DFT results

formula, case, theory, remark, "Ir 4f7/2 binding energy (referenced to the Fermi level, calibrated to one measured line) [eV]", iridium 4f7/2 core-electron binding energy shift (ΔCEBE) from the same level in the substrate [eV], initial-state contribution to the Ir 4f7/2 core-level shift relative to the substrate peak [eV], final-state (screening) contribution to the Ir 4f7/2 binding energy shift from the substrate line [eV]
bare Ir(111), "surface Ir atom (bonded to 9 Ir, and to Si of the adsorbate; 0.1 Å above the adsorbate-free surface's top heavy atom; one of 2 alike) beside reacted SiH2 (split into SiH (on Ir) and H (on Ir)), coverage 0.98 per nm²", r²SCAN ΔSCF on r²SCAN+rVV10 geometries, "its lab check passed, but had no case like this; other products may be lower", 60.41, -0.40, -0.51, 0.11